Simulation summary

Crystal & Space group & Method & Remark & Result & experiment \\
\hline
RhIr & P4/mmm & r²SCAN & - & volume-specific absorption cross-section σ_abs/V of a small sphere in H₂O (400–700 nm) 6.3 μm²/μm³; volume-specific absorption cross-section σ_abs/V of a small sphere in H₂O (700–1350 nm) 1.7 μm²/μm³ & - \\
Ac2OTe2 & Ibam & r²SCAN+rVV10 & - & energy above the convex hull 21 meV atom⁻¹; cohesive energy of the solid 5.71 eV/atom; density 7.84 g/cc; formation enthalpy with spin-orbit coupling -2.593 eV/atom & - \\
HoYN2 & No. 166 & r²SCAN shifted to the HSE06 gap & 4f levels left out & calculated onset energy in excess of the band gap E_g 0.46 eV; photon energy at which the direct absorption coefficient reaches 10 μm⁻¹ 1.56 eV; α_direct at λ = 589 nm 19 per μm; ideal solar cell efficiency η (thickness L = 0.5 μm, direct absorption) 19.4 % & - \\
Co2FeAl & Fm-3m & r²SCAN+SOC & - & μ₀M_spin 1.29 T & saturation magnetisation = 1.23 T (bulk) \\
C18H12N2NiO4 & C2/m & r²SCAN+rVV10 & - & V/N 10.7 Å^3/atom & - \\
Mg2TaPd9 & No. 123 & r²SCAN & - & DOS(E_F) (with SOC) 0.64 per eV per atom & - \\
Y3NiPdCuAl3 & No. 174 & r²SCAN & - & V/N 19.0 Å^3/atom & - \\
WMo2Fe & No. 65 & r²SCAN & - & minimum Mo–Fe interatomic distance 2.61 angstrom; closest W–W contact distance 2.68 angstrom & - \\
C10H10N4 & No. 2 & r²SCAN+rVV10 shifted to the HSE06 gap & - & static refractive index n(0) 1.86; electronic dielectric constant 3.45; n at 589 nm 1.93; long-wavelength refractive-index anisotropy 0.514; refractive-index anisotropy at 589 nm 0.598; Abbe number 15 & - \\
NdMn2 & No. 40 & r²SCAN & - & closest Mn–Mn contact distance 2.75 angstrom; minimum Nd–Mn interatomic distance 3.23 angstrom & - \\
K3SrCe2O6 & No. 12 & r²SCAN+U & - & magnetic moment 0.08 Bohr magnetons per atom & - \\
GdIrGe & No. 62 & r²SCAN & - & average Bader volume per Gd atom 16.6 Å^3; average Bader volume per Ir atom 23.5 Å^3; average Bader volume per Ge atom 17.0 Å^3 & - \\